{"formula": "MoLaO4", "sg": "I41/a", "xc": "DFT-PBEsol", "density [g/cm^3]": 5.96, "ΔE vs. competing phases [meV atom⁻¹]": 85}